Task: estimate the r2SCAN result for Ti2W3C5 (space group P-6m2) (no spin).
Answer: incompressibility 347 GPa

Task: estimate the r2SCAN result for KOsO4H2 (space group P21).
Answer: highest magnetic moment on any atom 0.95 Bohr magnetons, magnetization 0.00 T and lowest energy among non-FM spin configurations, referenced to FM -147 meV per magnetic atom

Task: estimate the r2SCAN result for Ag4Mg2Gd (space group I4/mmm).
Answer: formation energy -0.23 eV/atom

Task: estimate the HSE06 result for YWN3 (space group R3c).
Answer: calculated smallest direct band-gap energy E_g,dir 2.60 eV